| Compound | System | Functional | Remark | Result |
|---|---|---|---|---|
| an In dangling bond (backed by two As and one O) near the interface of Al2O3 on In-terminated InAs(001) | 0.7 Å into the InAs from interface 2, the lower cation-terminated (001) face of InAs against Al2O3, total charge +1, reaction: In-H + H on an anion → bare In + H2 | HSE06 + transition-state theory with a kT/h prefactor | one path at one site in one model; not checked against measurements | log10 of the zero-point-corrected forward rate per second (at 125 °C) 4.4; log10 of the zero-point-corrected forward rate per second (at 400 °C) 8.1 |
| regular Si–O bond, near-interface, SiO2 on 4H-SiC polar faces, model #4 | 1.4 Å into the amorphous SiO2 from interface 1, the Si face, (0001), of 4H-SiC against SiO2, total charge 0, reaction: Si-O + H2 → Si-H + H-O | r²SCAN + transition-state theory with a kT/h prefactor | one path at one site in one model; not checked against measurements | log10 of the zero-point-corrected forward rate per second (at 125 °C) -17.6; log10 of the zero-point-corrected forward rate per second (at 400 °C) -4.9; log10 of the zero-point-corrected reverse rate per second (at 125 °C) 3.2; log10 of the zero-point-corrected reverse rate per second (at 400 °C) 7.4 |
| an As dangling bond (backed by three Ga) near the interface of HfO2 on GaAs(110) | 1.3 Å into the GaAs from interface 1, the upper (110) face of GaAs against HfO2, total charge +1, reaction: As-H + H in a bond of the channel → bare As + H2 | HISS + transition-state theory with a kT/h prefactor | one path at one site in one model; the bonds that change differ from those named; not checked against measurements | log10 of the zero-point-corrected forward rate per second (at 125 °C) -14.8; log10 of the zero-point-corrected forward rate per second (at 400 °C) -3.3 |
| oxygen monovacancy in the near-interface region of HfO2/SiO2 on (001) Si0.75Ge0.25 under Si-matched in-plane strain | 1.2 Å into the amorphous SiO2 from interface 1, the upper (001) face of Si0.75Ge0.25 against SiO2, total charge 0, reaction: Si-Si + H2O → Si-OH + H-Si | HISS + transition-state theory with a kT/h prefactor | one path at one site in one model; may include a change elsewhere in the stack; not checked against measurements | log10 of the zero-point-corrected forward rate per second (at 125 °C) 7.4; log10 of the zero-point-corrected forward rate per second (at 400 °C) 9.9; log10 of the zero-point-corrected reverse rate per second (at 125 °C) -25.4; log10 of the zero-point-corrected reverse rate per second (at 400 °C) -9.5 |
| S vacancy near the interface of amorphous HfO2 on single-layer MoS2 | 1.5 Å into the monolayer MoS2 from interface 2, total charge 0, reaction: the S vacancy + H2 → 2 H on its cations | r²SCAN+rVV10 + transition-state theory with a kT/h prefactor | one path at one site in one model; a lower spin state wasn't relaxed; not checked against measurements | log10 of the zero-point-corrected forward rate per second (at 125 °C) 4.6; log10 of the zero-point-corrected forward rate per second (at 400 °C) 8.3; log10 of the zero-point-corrected reverse rate per second (at 125 °C) 1.3; log10 of the zero-point-corrected reverse rate per second (at 400 °C) 6.3 |
| Si₂Ge≡Ge• centre near the SiO2/relaxed Si0.25Ge0.75(001) interface | 1.4 Å into the Si0.25Ge0.75 from interface 1, total charge 0, reaction: Ge-H → bare Ge + H in a nearby bond | r²SCAN + transition-state theory with a kT/h prefactor | one path at one site in one model; more than one step, with one saddle converged; the same calculation in HSE06 missed its lab check | log10 of the zero-point-corrected forward rate per second (at 125 °C) -13.4; log10 of the zero-point-corrected forward rate per second (at 400 °C) -2.4; log10 of the zero-point-corrected reverse rate per second (at 125 °C) 5.7; log10 of the zero-point-corrected reverse rate per second (at 400 °C) 8.9 |
| a Ga dangling bond (backed by three N) near the interface of Al2SiO5 on GaN(0001) | 0.9 Å into the GaN from interface 1, the Ga face, (0001), of GaN against Al2SiO5, total charge 0, reaction: Ga-H + H′2 → Ga-H′ + HH′ | r²SCAN+rVV10 + transition-state theory with a kT/h prefactor | one path at one site in one model; not checked against measurements | log10 of the zero-point-corrected forward rate per second (at 125 °C) 1.8; log10 of the zero-point-corrected forward rate per second (at 400 °C) 6.6; log10 of the zero-point-corrected reverse rate per second (at 125 °C) 5.3; log10 of the zero-point-corrected reverse rate per second (at 400 °C) 8.7 |
| an O vacancy near the interface of orthorhombic HfO2(100) on amorphous SiO2 | 1.8 Å into the orthorhombic HfO2 from interface 1, total charge +1, reaction: H in the O vacancy → the vacancy + H on a nearby anion | HSE06 + transition-state theory with a kT/h prefactor | one path at one site in one model; not checked against measurements | log10 of the zero-point-corrected forward rate per second (at 125 °C) -26.5; log10 of the zero-point-corrected forward rate per second (at 400 °C) -10.1; log10 of the zero-point-corrected reverse rate per second (at 125 °C) 10.4; log10 of the zero-point-corrected reverse rate per second (at 400 °C) 11.6 |
| unsaturated bond on a Si atom bonded to three O atoms, close to the interface of SiO2 on Si(001) | 3.1 Å into the amorphous SiO2 from interface 1, total charge 0, reaction: Si-H + H2O → Si-OH + H2 | r²SCAN+rVV10 + transition-state theory with a kT/h prefactor | one path at one site in one model; not checked against measurements | log10 of the zero-point-corrected forward rate per second (at 125 °C) -6.7; log10 of the zero-point-corrected forward rate per second (at 400 °C) 1.5; log10 of the zero-point-corrected reverse rate per second (at 125 °C) -18.3; log10 of the zero-point-corrected reverse rate per second (at 400 °C) -5.3 |
| dangling bond of N3≡Ga• type near the SiO2 interface with both polar faces of GaN | 0.7 Å into the GaN from interface 1, the Ga face, (0001), of GaN against SiO2, total charge 0, reaction: Ga• + NH3 → Ga-NH2 + H | HSE06 + transition-state theory with a kT/h prefactor | one path at one site in one model; the dangling bond's spin starts on another atom; the released atom ends up bonded, not free; only one step of a longer route, starting from an intermediate; not checked against measurements | log10 of the zero-point-corrected forward rate per second (at 125 °C) -4.0; log10 of the zero-point-corrected forward rate per second (at 400 °C) 3.1; log10 of the zero-point-corrected reverse rate per second (at 125 °C) 10.1; log10 of the zero-point-corrected reverse rate per second (at 400 °C) 11.5 |
| regular gallium–oxygen bond near the interface of Al2O3 on Al0.25Ga0.75N(0001) | 0.1 Å into the amorphous Al2O3 from interface 1, the Ga face, (0001), of Al0.25Ga0.75N against Al2O3, total charge 0, reaction: Ga-O + H2 → Ga-H + H-O | RPBE + transition-state theory with a kT/h prefactor | one path at one site in one model; not checked against measurements | log10 of the zero-point-corrected forward rate per second (at 125 °C) -1.7; log10 of the zero-point-corrected forward rate per second (at 400 °C) 4.5; log10 of the zero-point-corrected reverse rate per second (at 125 °C) 6.8; log10 of the zero-point-corrected reverse rate per second (at 400 °C) 9.5 |
| regular (non-defect) N atom near the Si4O5N2-on-Si(001) interface | 0.6 Å into the Si from interface 1, total charge +1, reaction: H in a bond of the channel → H on the interface's N | HSE06 + transition-state theory with a kT/h prefactor | one path at one site in one model; not checked against measurements | log10 of the zero-point-corrected forward rate per second (at 125 °C) -3.8; log10 of the zero-point-corrected forward rate per second (at 400 °C) 3.3 |
| Si dangling bond with two Si and one O back bonds near the Si(001)/HfO2 interface | 0.6 Å into the Si from interface 2, the lower (001) face of Si against HfO2, total charge 0, reaction: Si-H + HF → Si-F + H2 | HISS + transition-state theory with a kT/h prefactor | one path at one site in one model; not checked against measurements | log10 of the zero-point-corrected forward rate per second (at 125 °C) -1.7; log10 of the zero-point-corrected forward rate per second (at 400 °C) 4.5; log10 of the zero-point-corrected reverse rate per second (at 125 °C) -18.5; log10 of the zero-point-corrected reverse rate per second (at 400 °C) -5.4 |
| Si₂Ge≡Ge• centre near the SiO2/relaxed Si0.5Ge0.5(001) interface | 0.9 Å into the Si0.5Ge0.5 from interface 1, total charge 0, reaction: Ge-H + H2O → Ge-OH + H2 | HSE06 + transition-state theory with a kT/h prefactor | one path at one site in one model; not checked against measurements | log10 of the zero-point-corrected forward rate per second (at 125 °C) -12.5; log10 of the zero-point-corrected forward rate per second (at 400 °C) -1.9; log10 of the zero-point-corrected reverse rate per second (at 125 °C) 3.0; log10 of the zero-point-corrected reverse rate per second (at 400 °C) 7.3 |
| near-interfacial As-centered dangling bond (back-bond atoms: 2 Ga) in Al2O3-covered, As-terminated GaAs(001) | 0.7 Å into the GaAs from interface 1, the upper As-terminated (001) face of GaAs against Al2O3, total charge 0, reaction: As-H → bare As + H on a nearby anion | HISS + transition-state theory with a kT/h prefactor | one path at one site in one model; not checked against measurements | log10 of the zero-point-corrected forward rate per second (at 125 °C) -5.5; log10 of the zero-point-corrected forward rate per second (at 400 °C) 2.2 |
| near-interfacial nitrogen vacancy in the HfO2/GaN(0001) system | 6.2 Å into the GaN from interface 2, the N face, (000-1), of GaN against HfO2, total charge +2, reaction: H in the N vacancy → the vacancy + H on a nearby anion | r²SCAN + transition-state theory with a kT/h prefactor | one path at one site in one model; an end point may not be fully relaxed; a higher saddle may be missing; not checked against measurements | log10 of the zero-point-corrected forward rate per second (at 125 °C) -14.9; log10 of the zero-point-corrected forward rate per second (at 400 °C) -3.3 |